DFT results

According to r2SCAN meta-GGA, zinc substituting for indium (Zn_In) in ordered In₀.₅Ga₀.₅N (R3m) (1/7 substitution) has a lattice constant a of 3.326 Å, a lattice constant c of 16.55 Å, a mean distance from the doped site to its 4 nearest neighbours of 2.013 Å and a change in volume per atom of -2.222 %.
At the DFT (PBEsol) level, a (001) film of CrB (about 9 Å thick, with Mo for the outermost Cr) shows a density of states within about 0.2 eV of the Fermi level of 0.759 states/eV per atom.
According to DFT (PBEsol), a free-standing 2D crystal of ordered PdPtTe₁.₅Se₀.₅S₂ (remark: doubtful) has an ionization energy of 5.00 eV.
According to revTPSS, a neutral germanium vacancy (V_Ge) (site 2 of 9) in ordered Sn₀.₂₅Ge₀.₇₅ (P3m1) (tin-rich, 36 atoms/cell) (remark: doubtful: it includes the strain energy of another functional's geometry) has a formation energy of 1.70 eV.